band alignment in DD-RSH-CAM (as a correction to r2SCAN+rVV10) predicts that the (110) surface of ZnGa2GeN4 [I-42m] (against: GaN) has a CBO with respect to GaN (DD-RSH-CAM) of -0.43 eV, a DD-RSH-CAM valence band offset (hole barrier from GaN) of 0.23 eV and a DD-RSH-CAM limiting barrier height for carriers from GaN of -0.43 eV.